Computed values

compound	symmetry	case	functional	remark	result
C4H5BrClN3	P-1	at 1.5 GPa	HISS	doubtful	hole effective mass mh* harmonically averaged over directions 1.300 m₀
C2Cl3N	P21/c	under 1.5 GPa	r2SCAN+D3(BJ)	-	hole effective mass mh* harmonically averaged over directions 2.770 m₀
Cs2NaCoC6N6	Fm-3m	biaxial ε∥ = +3.6%, (001) plane	GGA-PBEsol	doubtful	hole effective mass mh* harmonically averaged over directions 4.801 m₀
theta-Al2O3	C2/m	+3.6% uniaxial strain along [100]	mBJ	-	hole effective mass mh* harmonically averaged over directions 4.308 m₀
HfZr3O8	R-3m	-	LMBJ	-	hole effective mass mh* harmonically averaged over directions 0.769 m₀
Cd4SnSiO8	P2/m	-	optB88-vdW	-	hole effective mass mh* harmonically averaged over directions 4.913 m₀
CaBeNH	P3m1	-	r²SCAN	-	hole effective mass mh* harmonically averaged over directions 0.470 m₀; VRH shear modulus G 47.75 GPa; VRH Young's modulus 121.4 GPa; C11 170.9 GPa; C12 109.0 GPa
Fr3YLu2S6	C2/m	under 1 GPa	r²SCAN	-	hole effective mass mh* harmonically averaged over directions 0.578 m₀
bromoform (CHBr3)	P63	under 2 GPa	rVV10	doubtful	hole effective mass mh* harmonically averaged over directions 0.975 m₀
CsHI2	I4/mcm	-0.5% uniaxial strain parallel to [100]	DFT-LDA	-	hole effective mass mh* harmonically averaged over directions 0.692 m₀; E_strained − E_unstrained 0.042 meV per atom; uniaxial tensile stress (negative in compression) -0.061 GPa
Sr2CaGa2P4	P1	uniaxially strained by +1.5% along [100], zero transverse strain	GGA-PBEsol	-	hole effective mass mh* harmonically averaged over directions 0.305 m₀; E_strained − E_unstrained 1.192 meV per atom; uniaxial tensile stress (negative in compression) 1.200 GPa
HfTi7N8O4	Imm2	-	mTASK	doubtful	hole effective mass mh* harmonically averaged over directions 0.664 m₀
Li2MgCdF6	P4/mmm	-	r2SCAN+D3(BJ)	doubtful	hole effective mass mh* harmonically averaged over directions 0.841 m₀
fergusonite lutetium orthotantalate	C2/c	under biaxial strain of +2% in the (100) plane, other dimensions fixed	r²SCAN	-	hole effective mass mh* harmonically averaged over directions 1.734 m₀; E_strained − E_unstrained 10.46 meV per atom; average in-plane stress (tensile positive) 7.447 GPa
SrMg2P2	I4/mmm	-	r²SCAN	-	hole effective mass mh* harmonically averaged over directions 0.501 m₀
LiCdInSe3	Cm	biaxial ε∥ = +3%, (010) plane	TASK	doubtful	hole effective mass mh* harmonically averaged over directions 0.642 m₀